Calculated properties

Task: estimate the rev-vdW-DF2 result for Ti(CH3CH(CH3)O)4 adsorbed on Si-terminated C49-TiSi2(021) (axes a < c < b).
Answer: shortest Ti-Si distance (adsorbate Ti, surface Si) 3.03 angstrom, shortest Ti(adsorbate)–Ti(surface) bond length 3.21 angstrom, shortest O-Si distance (adsorbate O, surface Si) 1.75 angstrom, d_max(C-C) within the adsorbate 1.52 angstrom, maximum Ti-O bond length within the adsorbate 2.10 angstrom and maximum C-O bond length within the adsorbate 1.49 angstrom

Q: What does rev-vdW-DF2 give for TiCl2 adsorbed on Si-terminated TiSi(210) (axes b < c < a)?
A: The shortest Ti-Si distance (adsorbate Ti, surface Si) is 2.42 angstrom, the shortest Ti(adsorbate)–Ti(surface) bond length is 2.86 angstrom, the shortest Cl-Ti distance (adsorbate Cl, surface Ti) is 2.53 angstrom and the maximum Ti-Cl bond length within the adsorbate is 2.32 angstrom.